{"formula": "tetragonal Fe7 N2 Pt1", "sg": "P4/mmm", "case": "(112) surface", "xc": "r2SCAN", "surface energy [J m⁻²]": 2.04}
{"formula": "tetragonal Ag4 Ba1 Te3", "sg": "P4/mmm", "case": "(101) surface", "xc": "r²SCAN+rVV10", "surface energy [J m⁻²]": 0.47}
{"formula": "InAl7N8", "sg": "Cm", "case": "(023) surface", "xc": "r2SCAN", "surface energy [J m⁻²]": 2.24}
{"formula": "cubic Mg3 N1 Sb1", "sg": "Pm3̄m", "case": "(100) surface", "xc": "r2SCAN", "remark": "may be polar", "surface energy [J m⁻²]": 1.17}
{"formula": "orthorhombic Mn2 Pd5 Sn1", "sg": "Pbam", "case": "(130) surface", "xc": "r²SCAN+rVV10", "surface energy [J m⁻²]": 1.91}
{"formula": "orthorhombic SiSe (silicon monoselenide)", "sg": "Pnma", "case": "(110) surface", "xc": "r²SCAN+D4", "surface energy [J m⁻²]": 0.24}
{"formula": "cubic As1 Cu3 S4", "sg": "P4̄3m", "case": "(221) surface", "xc": "r2SCAN", "surface energy [J m⁻²]": 0.34}
{"formula": "orthorhombic Al1 Ta3", "sg": "Cmcm", "case": "(110) surface", "xc": "r2SCAN", "surface energy [J m⁻²]": 2.39}
{"formula": "tetragonal Be2 Ge1 P4 Sn1", "sg": "I4̄", "case": "(110) surface", "xc": "r2SCAN", "surface energy [J m⁻²]": 1.04}
{"formula": "monoclinic Bi2 Pd3 S2", "sg": "C2/m", "case": "(001) surface", "xc": "r²SCAN+rVV10", "surface energy [J m⁻²]": 0.51}
{"formula": "tetragonal Mo1 Ru8", "sg": "I4/mmm", "case": "(301) surface", "xc": "r2SCAN", "surface energy [J m⁻²]": 2.45}
{"formula": "MgMn6Sn6", "sg": "P6/mmm", "case": "(11-22) surface", "xc": "r2SCAN", "remark": "perhaps lowered by a distortion", "surface energy [J m⁻²]": 0.90}